compound, space group, system, functional, remark, result
gallium aluminum antimonide GaAl4Sb5, Imm2, Sb self-interstitial, r2SCAN+rVV10 with HSE06 band edges, -, "zero-phonon transition energy for electron capture by the q = 0 defect 0.80 eV; E_rel (e⁻ capture at q = 0) 0.13 eV; ⟨ħω⟩ (e⁻ capture, initial q = 0) 24 meV; S (Huang–Rhys, lower bound) for e⁻ capture at q = 0 5.2; classical electron capture barrier ΔEb (initial charge 0) 0.90 eV; PL peak position for radiative electron capture by the 0 charge state 0.67 eV"
magnesium cadmium telluride MgCd7Te8, F-43m, "N substituting for Te, 16e site at (0.12, 0.12, 0.12), most favorable growth conditions for the defect", r2SCAN+rVV10 with HSE06 band edges, -, formation energy at the VBM for charge state +1 3.70 eV; formation energy at the VBM for charge state 0 3.30 eV; formation energy at the VBM for charge state -1 3.39 eV
lithium aluminum nitride Li3AlN2, Ia-3, "N self-interstitial, at the allowed chemical potentials that minimize its formation energy", r2SCAN with HSE06 band edges, -, formation energy at the VBM for charge state +3 2.45 eV; formation energy at the VBM for charge state +2 2.06 eV; formation energy at the VBM for charge state +1 2.69 eV; formation energy at the VBM for charge state 0 4.28 eV; formation energy at the VBM for charge state -1 7.07 eV; formation energy at the VBM for charge state -2 12.09 eV
Mg6ZrO8, Fm-3m, "(100) surface, ending in Mg2ZrO4 over O, from the bulk band edges", r2SCAN meta-GGA, -, CBM depth below vacuum -0.1 eV
β-Ga2O3, -, Li substituting for Ga adjacent to a H interstitial, HSE06 hybrid DFT, the host may rearrange around Li_Ga–H_i(+2), (+2/+1) defect level above the top of the valence band 0.62 eV; (+2/+1) defect level below the bottom of the conduction band 3.56 eV
AgGa0.5Al0.5Se2, I-42d, random alloy, r2SCAN meta-GGA, -, V/N 25 Å^3/atom
Pb2ZrTiO6, P4mm, Al on Zr's site, r2SCAN with HSE06 band edges, -, acceptor ionization energy (0/-1) 0.32 eV; (0/-1) defect level below the bottom of the conduction band 3.16 eV
chromium selenide CrSe2, P-3m1, -, r2SCAN+rVV10, -, "single-layer thickness (outermost atoms, center to center) 3.02 Å; strain ε of the layer when freed from the bulk -2.5 %; center-to-center distance between adjacent layers in the bulk 5.67 Å; closest interlayer contact distance 3.46 Å"